Calculated properties

Q: What does HSE06 give for Au on Si's site with added H near the interface of SiO2 on Si0.75Ge0.25(001) strained to Si (Si0.75Ge0.25 side of interface 1, d = 3.6 Å) (remark: one site in one model; not checked against measurements)?
A: The binding energy (positive if bound) relative to a free H atom (Fermi level at the CBM of Si0.75Ge0.25) is 1.90 eV.

Q: What does r2SCAN+rVV10 give for a P interstitial defect in Mg3CdTe4 in P-43m, no. 215 (chemically ordered alloy)?
A: The distance from the P atom to its nearest neighbour, Cd (charge +1) is 2.50 Å, the distance from the P atom to its nearest neighbour, Te (charge 0) is 2.43 Å and the distance from the P atom to its nearest neighbour, Cd (charge -1) is 2.48 Å.

Q: What does r2SCAN+rVV10 give for Re_3 supported on hydroxylated α-Al2O3 (0001) with 15.3 bridging OH/nm² (unreacted adsorbed state) (remark: this method missed its lab check; may include a change of the surface itself; the flat form isn't level)?
A: The energy of the heaped or upright form less the flat-lying form is -0.83 eV.

Q: What does r2SCAN+rVV10 give for a substrate-free GeO2 film (tetragonal rutile, P42/mnm) with (001) orientation and 10 layers of cations (2 by 2 cell, each surface having taken up 8 H2O for every 78 Å²) (remark: not checked against measurements)?
A: The effective coordination number in cation layer 1 (counted from the surface, mean of both faces) is 6.0, the effective coordination number in cation layer 2 (counted from the surface, mean of both faces) is 6.0, the effective coordination number in cation layer 3 (counted from the surface, mean of both faces) is 6.0, the effective coordination number in cation layer 4 (counted from the surface, mean of both faces) is 6.0 and the effective coordination number in cation layer 5 (counted from the surface, mean of both faces) is 6.0.

Task: estimate the r2SCAN result for a defect pair of a P-for-Si substitution and a H interstitial defect in zircon-type HfSiO4 (charge 0, atom: Hf with 8 O at 2.10 to 2.29 Å, 3.1 Å from the defect).
Answer: Bader charge of Hf (ground state) 2.73 e and change in the Bader charge of Hf (from the perfect crystal) -0.01 e

Task: estimate the optB88-vdW//rev-vdW-DF2 result for Hf(NH)Cl2* → Hf(HCl)NCl* on Hf/N-terminated HfN(100) (remark: this method puts whole depositions too far uphill).
Answer: reaction energy (each species adsorbed separately) 2.91 eV

Q: What does HSE06 on r2SCAN+rVV10 geometries give for polar Pca2₁ ZrO2 containing Be on 3.12% of cation sites together with compensating O-site vacancies on 1.56% of O sites (coherent with the (001) plane of the polar phase at 0% biaxial strain, in its own most stable orientation, one SQS supercell (Zr31BeO63)) (remark: not checked against measurements)?
A: The calculated band gap (counting any defect levels) is 5.16 eV.

Task: estimate the r2SCAN result for the Zr adatom on Si-terminated C49 ZrSi2(130) (ideal cut, lowest-energy termination) (remark: not checked against measurements; its lowest form is Si vacancy plus Si adatom plus Zr adatom; a lower path may exist; may depend on the cell's size; uses lower magnetic states in which it wasn't relaxed; this ideal face wouldn't be stable in equilibrium).
Answer: Vineyard attempt frequency (along [001]) 64 THz and magnitude of the saddle's imaginary frequency (along [001]) 4.1 THz

Task: estimate the HSE06 ΔSCF result for a Ga atom (bonded to 4 N at 1.93 to 1.95 Å; 3.0 Å from the defect's centre; 3.3 Å into the Al0.25Ga0.75N from the interface at the metal face (0001) of Al0.25Ga0.75N) at interstitial H (charge +1; 1.4 Å into the Al0.25Ga0.75N from the interface at the metal face (0001) of Al0.25Ga0.75N) in a stack of Al0.25Ga0.75N/Si3N4 heterostructure formed on the polar surfaces of Al0.25Ga0.75N (remark: atoms' shifts narrowly missed their lab check; one small model of the interface).
Answer: core-level Ga 2p binding-energy shift (relative to the same atom without the defect) 0.41 eV

Q: What does r2SCAN ΔSCF on r2SCAN+rVV10 geometries give for a C atom (bonded to H, 2 C and Hf; one of 5 alike) of intact adsorbed HfCp(NMe2)3 on am-HfO2 with a surface F concentration of 6.7 at./nm² (coverage = 0.84/nm2) (remark: its lab check passed, but had no case like this; one small patch, and a learned potential made the glass; the surface is metastable, as it has a lower form)?
A: The core-level C 1s binding energy (from the vacuum level of the adsorbate-free surface, calibrated to one measured line) is 290.73 eV.

Task: estimate the TASK on r2SCAN+rVV10 geometries result for Fe-doped 2H-WSe2 (P63/mmc) with 4.17% of W sites substituted (6.7×10²⁰ cm⁻³) (layered bulk, periodic neutral impurities, cell held at the host r2SCAN+rVV10 lattice, point group -6m2 at the dopant, SOC neglected) (remark: not checked against measurements; another form is close in energy, and other methods may prefer it; the valence band edge is ill-defined).
Answer: calculated mean energy of the majority-spin impurity band in the gap (above the valence band edge) 0.71 eV, calculated bottom of the majority-spin impurity band in the gap (above the valence band edge) 0.57 eV, calculated top of the majority-spin impurity band in the gap (above the valence band edge) 0.93 eV, filling of the majority-spin impurity band in the gap 0.0 %, share on Fe of the majority-spin impurity band in the gap 4 % and share on Fe's neighbors of the majority-spin impurity band in the gap 13 %

Q: What does HSE06 give for a defect pair of a Ge-for-Al substitution and a native N interstitial in wurtzite AlN (charge +1, spin 1/2, about Cs symmetry, nucleus: N with 1 N at 1.34 Å and 3 Al at 1.85 to 2.22 Å, part of the defect, 1.34 Å from the atom with the most spin)?
A: The net p spin on the atom (in its PAW sphere) is 0.190 electrons.

Q: What does rev-vdW-DF2 on r2SCAN+rVV10 geometries give for the reaction Si-CH3 + H2S → Si-SH + CH4 of one molecule with one Si-CH3 bond in hydrogenated amorphous silicon-carbon alloy (a-SiC:H) with 42 at.% H (model composition Si40C44H60) (one Si–C site (1.87 Å) chosen for a low transition state, Si attacked and bonded to 1 H and 3 C, C leaving and bonded to 3 H and 1 Si at 107°, 112° and 114° to the bond) (remark: not checked against measurements; the glass is a bond-switching model)?
A: The energy of the molecule beside the bond before it reacts (relative to the free gas and the empty glass) is 0.00 eV.

Task: estimate the harmonic transition-state theory on optB88-vdW//rev-vdW-DF2 result for BHOC(CH3)(CHC(CH3)(O))* → acac* + BH* on Rh(100) (acac: acetylacetonate) (remark: the same calculation in rev-vdW-DF2 missed its lab check on barriers; a lower path, on which other bonds change too, may exist; the barrier may be far too high, as the path may not begin at the reactant's lowest pose; further bonds break past the saddle).
Answer: log10 of the backward rate constant in s⁻¹ (300 °C, per site at unit coverages) 3.2

Q: What does HSE06 give for an N vacancy with added 2 H near the interface of pseudomorphic Al0.25Ga0.75N on GaN(0001) (1.6 Å into the GaN from its (0001) gallium-face interface with Al0.25Ga0.75N (interface 1)) (remark: one site in one model; one charge is only metastable; this method missed its lab check)?
A: The transition level above valence band of GaN (+1/0) is 3.37 eV and the transition level above valence band of GaN (+1/-1) is 3.27 eV.

Q: What does HSE06 on r2SCAN geometries give for an In atom (bonded to 5 O; 3.69 Å from the defect) at interstitial H (charge -1; as a hydroxyl; nearest metals In at 2.4 Å, In at 2.6 Å, Zn at 2.7 Å, Zn at 2.7 Å and In at 2.8 Å) in amorphous In-Zn oxide (In:Zn = 2:1) (remark: such values missed their lab check, which had only other elements; a learned potential made the glass; it may ionize in a larger cell; metals trap two of the electrons, and in HSE06 such forms are almost never as stable as charge +1)?
A: The quadrupole coupling C_Q of ¹¹⁵In is -162 MHz.